DFT results

## lead silver sulfide PbAg2S2 (space group P-3m1, no. 164), using the BaAg2S2 cell parameters
r²SCAN results
mean distance to the nearest neighbour: 2.785 Å
mean distance from the Pb site to its 6 nearest neighbours: 3.075 Å

## Ag-Al compound Ag6Al (space group C2/m, no. 12)
r2SCAN+SOC results
theoretical band gap: 0.00 eV